r²SCAN+rVV10 predicts that cobalt at the antimony position in stibnite S3Sb2 (No. 62) (Wyckoff position 4c, coordinated by 5 S at an average distance of 2.70 Å) (remark: this charge state isn't settled) has a shortest Co–S separation, defect charge -4 of 2.37 angstrom and a displacement of Co from the lattice site in charge state -4 of 0.39 angstrom.